First-principles data

BiSbTe3 (space group C2/m) was studied in DFT (PBE) (remark: doubtful), where its density of states within about 0.2 eV of the Fermi level equals 0.037 states/eV per atom.